{"compound": "Al(C2H5)Cp adsorbed on Al/Ir-terminated IrAl(110)", "method": "r²SCAN+rVV10//rev-vdW-DF2", "remark": "the same calculation in rev-vdW-DF2 missed its lab check", "formation energy (reference species: Al(s), CH4(g), H2(g)) [eV]": 4.38}
{"compound": "Ir(cod)Cp adsorbed on Ir(211)", "system": "cod: 1,5-cyclooctadiene", "method": "RPBE//rev-vdW-DF2", "remark": "the same calculation in rev-vdW-DF2 missed its lab check", "formation energy (against Ir(cod)Cp(g)) [eV]": 0.07, "formation energy (reference species: Ir(s), CH4(g), H2(g)) [eV]": 16.25}
{"compound": "Mo(CO)3 on Mo(110)", "method": "RPBE//rev-vdW-DF2", "remark": "the same calculation in rev-vdW-DF2 missed its lab check", "formation energy referenced to solid Mo and gas-phase CH4, H2O and H2 [eV]": 4.09}
{"compound": "Ru(chd)(CO)2 adsorbed on Ru(10-11)", "system": "chd: 1,3-cyclohexadiene", "method": "optB88-vdW//rev-vdW-DF2", "remark": "the same calculation in rev-vdW-DF2 missed its lab check; some starts fell apart, so it may be short-lived", "formation energy referenced to solid Ru and gas-phase CH4, H2O and H2 [eV]": 6.38}